Calculated properties

InAlNSb (R3m) was studied in DFT-r2SCAN, where its density of states within about 0.2 eV of the Fermi level equals 0.212 states/eV per atom.
Within SCAN, Ag$_{3}$Sb (Pmm2, #25) (under biaxial strain of +0.5% in the (001) plane) is found to have a density of states within about 0.2 eV of the Fermi level of 0.269 states/eV per atom.
Al$_{2}$NbRu$_{3}$ (P-3m1, #164) was studied in DFT-PBEsol, where its density of states within about 0.2 eV of the Fermi level equals 0.463 states/eV per atom.
Within rev-vdW-DF2, N$_{2}$SiZn (P-6m2, #187) (at p = 4 GPa) is found to have a density of states within about 0.2 eV of the Fermi level of 0.370 states/eV per atom and a mean Fermi velocity of 3.544 10⁵ m/s.